{"formula": "SiH3F/TaSi2(10-12) (Si-terminated)", "xc": "detailed balance with unit sticking on rev-vdW-DF2", "remark": "this method missed its lab check on binding energies; some starts fell apart, so it may be short-lived", "base-10 logarithm of the desorption rate constant in s⁻¹ at 200 °C": 6.7, "base-10 logarithm of the desorption rate constant in s⁻¹ at 300 °C": 8.5, "base-10 logarithm of the desorption rate constant in s⁻¹ at 400 °C": 9.7}
{"formula": "amorphous GaZnO_x (Ga/Zn = 1/1)", "case": "Zn atom (bonded to 4 O; 2.81 Å from the defect) at an O vacancy holding two H (charge +2; as one H on metal and a hydroxyl; the missing O was bonded to 2 Ga and 1 Zn; nearest metals Ga at 1.7 Å, Ga at 2.1 Å, Zn at 2.2 Å, Zn at 3.3 Å and Zn at 3.5 Å)", "xc": "HSE06 on r2SCAN geometries", "remark": "such values missed their lab check; a learned potential made the glass", "nuclear quadrupole coupling constant C_Q of ⁶⁷Zn [MHz]": 31.5}
{"formula": "(111) face of TiN with a full O adlayer, one-third H-capped, occupying the positions of the missing next N layer", "case": "surface Ti atom (bonded to 3 O, and to 3 O of the adsorbate; 0.9 Å above the adsorbate-free surface's top heavy atom) beside intact adsorbed O3, coverage 1.08 per nm²", "xc": "r2SCAN+rVV10", "remark": "an idealized termination; at best metastable, as a reacted form is lower; a bond of the surface opens", "minimum bond distance r_min(Ti–O) [Å]": 1.84, "max. Ti-O bond distance [Å]": 2.15, "shortest surface–adsorbate Ti–O distance [Å]": 1.91, "max. Ti-O bond length (substrate-adsorbate) [Å]": 1.99}
{"formula": "rs-GaN with 16.7 cation% Sc", "case": "stress-free, one quasi-random Ga40Sc8N48 cell", "xc": "DFT-PBEsol", "remark": "the same calculation in r2SCAN+rVV10 missed its lab check", "total energy relative to the wurtzite structure [meV per formula unit]": 566.4}
{"formula": "single Pt_Mo defect on a site 2.3 Å under the stepped (321) surface of Mo", "xc": "rev-vdW-DF2", "remark": "this method missed its lab check on pure metals", "Pt_Mo defect formation energy with chemical potentials from solid Pt and solid Mo [eV]": 0.68, "ΔE_seg (this site minus the equivalent site at 4.0 Å depth) [eV]": 0.41}
{"formula": "clean W(110) surface", "case": "reaction HfI4 → HfI3* + I* at a full inhibitor layer of 3-hexyne (bound by hexyne → C6H9* + ½ H2; 3.4 per nm²), less one molecule per cell,, 1.48 nm² cell", "xc": "r2SCAN+rVV10", "remark": "an unconfirmed saddle", "atoms-in-molecules (AIM) charge of the reacting Hf atom at the transition state [e]": 1.77, "atoms-in-molecules (AIM) charge of the reacting I atom at the transition state [e]": -0.35}
{"formula": "Ta", "sg": "Im-3m", "case": "randomly placed Si atoms on Ta sites, 12.0 per 100 lattice sites, atoms at rest, averaged over directions", "xc": "PBEsol + Kubo-Greenwood", "remark": "not checked against measurements", "residual resistivity ρ0 [μΩ·cm]": 65.8, "residual resistivity per unit defect concentration [μΩ cm per % of sites]": 5.5}
{"formula": "tetragonal diplatinum silicide", "sg": "I4/mmm, no. 139", "case": "randomly distributed Pt_Si substitutional defects, 6.1 per 100 lattice sites, or 18% of the Si sites, atoms at rest, averaged over directions", "xc": "r2SCAN + Kubo-Greenwood on PBEsol geometries", "remark": "not checked against measurements; spin-orbit coupling, which is left out, would probably raise it; even the perfect host changes shape in PBEsol, so it may not keep this structure; a cell changed shape, which a film might not allow", "residual resistivity ρ0 [μΩ·cm]": 110, "residual resistivity per unit defect concentration [μΩ cm per % of sites]": 18}
{"formula": "CH3CCC(CH3)O adsorbed on the Al/Ni-terminated NiAl(110) surface", "xc": "RPBE//rev-vdW-DF2", "remark": "the same calculation in rev-vdW-DF2 missed its lab check", "surface binding energy of the adsorbate, Eb (negative if bound) [eV]": -1.26, "formation energy E_f with respect to gaseous CH4, H2O and H2 [eV]": 6.63}
{"formula": "H/Si(111) at 1 ML coverage (one H atop each surface Si)", "case": "gain peak (mostly the antisymmetric C-H stretch of CH3 bonded to Si) in the infrared difference spectrum (after less before, reacting groups only, field normal to the surface, 20 cm-1 line width) of the step Si-H* + SiMe3(NMe2) → Si-SiMe3* + HNMe2, 1.2 nm² cell", "xc": "r2SCAN+rVV10", "remark": "not checked against measurements; this method's intensities are noisy on Si and Ge, and weak ones by twofold or more; the product may have lower forms", "increase in infrared intensity per cell (equivalent single line of the same height) [km/mol]": 17}
{"formula": "amorphous InGaZnO4 cooled from the melt at 270 K/ps", "case": "O atom (bonded to 1 In and 2 Ga at 1.81 to 2.13 Å), defect-free, quenched sample 1", "xc": "DFT-r2SCAN", "remark": "such values missed their lab check; a learned potential made the glass", "¹⁷O NMR quadrupolar coupling parameter C_Q [MHz]": 5.68, "EFG asymmetry parameter η": 0.47}
{"formula": "Ir(111) with one fcc-bound O atom per four top-layer Ir atoms (2×2 periodicity)", "case": "surface O atom (bonded to 2 Ir, and to Ta of the adsorbate; 0.5 Å above the adsorbate-free surface's top heavy atom) beside reacted Ta(NMe2)5 (split into C10H28N5Ta (on Ir and O) and 2 × H (on Ir)), coverage 0.98 per nm²", "xc": "r2SCAN+rVV10", "remark": "other products may be lower", "minimum bond distance r_min(O–Ir) [Å]": 2.12, "max. O-Ir bond distance [Å]": 2.13, "length of the O-Ta bond to the adsorbed species [Å]": 1.99}
{"formula": "cation–anion codoped Pca2₁ Hf0.5Zr0.5O2 (V on 12.5% of cation sites, N on 6.25% of anion sites)", "case": "stress-free, one quasi-random Hf14Zr14V4O60N4 cell", "xc": "r2SCAN+rVV10", "ECN of O": 3.1, "mean O bond length [Å]": 2.099, "ECN of N": 1.0, "mean N bond length [Å]": 1.642}
{"formula": "the gas-phase dissociative ionization e⁻ + GaCl2(SMe) → GaCl(SMe)⁺ + Cl + 2 e⁻", "xc": "B2GP-PLYP-D3(BJ)//ωB97X-D3(BJ)", "remark": "not checked against measurements", "Eth (thermochemical, 0 K) [eV]": 11.54}
{"formula": "cubic indium phosphide", "sg": "F-43m, no. 216", "case": "extrinsic stacking fault (ESF) on (111)", "xc": "LDA on r2SCAN geometries", "remark": "not checked against measurements", "planar fault energy [mJ/m²]": 21.3}
{"formula": "alpha-silicon nitride", "case": "Al-on-Si substitution (AlSi), on the 6c site with 4 N neighbours at a mean 1.73 Å", "xc": "r2SCAN with HSE06 band edges + a polaron self-interaction correction", "remark": "the host's gap may be too narrow; this method missed its lab check", "charge-state transition level (−1/0) referenced to the VBM [eV]": 1.12, "charge-state transition level (−1/0) under the CBM [eV]": 5.02}